r2SCAN+rVV10 predicts that hexagonal WNb₂TaSe₈ (P-6m2) has a density ρ of 7.432 g/cc, an average nearest-neighbor distance of 2.583 Å, a cell length a of 3.421 Å, a lattice constant c of 26.06 Å and a Se-site bond length averaged over the 3 nearest neighbours of 2.583 Å.
HSE06 gives tetragonal Ba₅As₂OTe (P4/mmm) a density ρ of 5.015 g/cc, an average nearest-neighbor distance of 3.053 Å, a cell length a of 5.096 Å, a lattice constant c of 12.49 Å and an As-site bond length averaged over the 9 nearest neighbours of 3.607 Å.
PBEsol predicts that HfMo2Sn (P21/m) has a density ρ of 11.13 g/cc, an average nearest-neighbor distance of 2.743 Å, a cell length a of 4.516 Å, a length of lattice vector b of 3.336 Å, a lattice constant c of 9.943 Å and a β (conventional cell) of 103.0 deg.
PBEsol gives tetragonal Al₅NiMn₄ (P4/mmm) a density ρ of 5.489 g/cc, an average nearest-neighbor distance of 2.542 Å, a cell length a of 2.751 Å, a lattice constant c of 16.52 Å and a Ni-site bond length averaged over the 8 nearest neighbours of 2.479 Å.
PBEsol predicts that monoclinic Bi₂Ba₃As₄ (C2/c) has a density ρ of 6.248 g/cc, an average nearest-neighbor distance of 2.903 Å, a cell length a of 14.36 Å, a length of lattice vector b of 12.34 Å, a lattice constant c of 6.781 Å and a β (conventional cell) of 92.05 deg.
HSE06 predicts that orthorhombic Na₂Ge₄O₉ (Pca2₁) has a density ρ of 4.309 g/cc, an average nearest-neighbor distance of 1.815 Å, a cell length a of 16.26 Å, a length of lattice vector b of 4.775 Å, a lattice constant c of 9.540 Å and an average Na-site bond length (first coordination sphere) of 2.265 Å. When Na2Ge4O9 (P63/m) is measured, the density is 4.435 g/cm³ (single crystal, X-ray density).
PBEsol gives orthorhombic Bi₄Zn₂CaBa (Imma) a density ρ of 8.407 g/cc, an average nearest-neighbor distance of 3.069 Å, a cell length a of 6.585 Å, a length of lattice vector b of 6.611 Å, a lattice constant c of 20.77 Å and a Zn-site bond length averaged over the 12 nearest neighbours of 3.212 Å.
r2SCAN gives orthorhombic PtSc₃ (Cmcm) a density ρ of 6.241 g/cc, an average nearest-neighbor distance of 2.740 Å, a cell length a of 3.521 Å, a length of lattice vector b of 11.39 Å, a lattice constant c of 8.755 Å and a Pt-site bond length averaged over the 6 nearest neighbours of 2.741 Å.